Crystal	Space group	System	Method	Remark	Result
trigonal Nb₂ZrSeTe₅	P3m1	(0001)-plane biaxial strain: +2.4%	vdW-DF-cx	-	calculated band gap 0.0 eV
tetragonal ordered Cd₀.₅Zn₀.₅Te	P4̄m2	-	TASK	-	mean electron mass 0.14 electron masses
triclinic C₁₆H₂₀S₂	P1̄	-	r2SCAN+rVV10	-	energy of formation -0.1 eV per atom
Re2MoTe6	C2/m	on the lattice of Ta2MoTe6	vdW-DF2	-	density of states within about 0.2 eV of the Fermi level 1.031 states/eV per atom
orthorhombic CdHg₂S₂Se	Cmc2₁	1.5 GPa	GAM	-	volume 28 Å³ per atom
tetragonal VNi₂Al	P4/mmm	-	PBEsol	without LO-TO splitting	top optical phonon 334 cm⁻¹
monoclinic sodium carbodiimide	C2/m	(001)-plane biaxial strain: -1%	PBEsol	-	hole mass (harmonic mean over directions) 2.250 m_e; energy relative to the unstrained cell 0.793 meV/atom; mean in-plane stress, positive in tension -0.894 GPa
rhombohedral LaTlSe₂	R3̄m	-	MACE-MPA-0 (machine-learned potential)	-	shear modulus (Hill average) 18.37 GPa; Young's modulus (Hill average) 46.79 GPa; elastic constant C11 63.96 GPa; elastic constant C12 20.24 GPa; elastic constant C13 22.37 GPa; elastic constant C33 53.31 GPa
rhombohedral CdRhF₆	R3̄	-	vdW-DF-C09	-	net moment 0.1 μB per atom
tetragonal SnSi₄CGe₄	I4̄m2	shear strain of +6.75% between the [110] and [001] directions	MACE-MPA-0 (machine-learned potential)	-	energy relative to the unstrained cell 8.026 meV/atom; shear stress 1.955 GPa
La8AsP3Sb4	I4/mmm	-	HSE06	-	lowest optical phonon at the zone centre (negative if imaginary) 47.12 cm⁻¹
orthorhombic indium orthovanadate	-	(001)-plane biaxial strain: +1%	DD-r2SCANH	-	calculated band gap 6.0 eV